amorphous phase of In-Ga-Zn-O with 3:2:1 cation stoichiometry, Zn atom (bonded to 4 O; to 5 O without the defect; 2.37 Å from the defect) at interstitial H (charge -1; as a hydroxyl; nearest metals Zn at 2.4 Å, Ga at 2.4 Å, Ga at 2.5 Å, Ga at 2.7 Å and In at 2.9 Å) / DFT (r2SCAN) (remark: not checked against measurements; a learned potential made the glass; metals trap two of the electrons, and in HSE06 such forms are almost never as stable as charge +1; includes a lasting rearrangement of the glass; without the cell's charged background, about 0.2 eV higher per unit of positive charge; with the core hole its sign may differ) / initial-state Zn 1s binding-energy shift (relative to its element's mean in the defect-free film): 0.16 eV / initial-state Zn 1s binding-energy shift (relative to the same atom without the defect): 0.00 eV
amorphous Ga-Zn oxide (Ga:Zn = 1:5), Zn atom (bonded to 4 O; 3.04 Å from the defect) at an O vacancy holding two H (charge +2; as one H on metal and a hydroxyl; the missing O was bonded to 4 Zn; nearest metals Zn at 1.9 Å, Zn at 1.9 Å, Zn at 2.3 Å, Zn at 2.9 Å and Zn at 3.1 Å) / DFT (r2SCAN) (remark: not checked against measurements; a learned potential made the glass; without the cell's charged background, about 0.2 eV higher per unit of positive charge; with the core hole its sign may differ) / initial-state Zn 1s binding-energy shift (relative to its element's mean in the defect-free film): 0.52 eV / initial-state Zn 1s binding-energy shift (relative to the same atom without the defect): -0.04 eV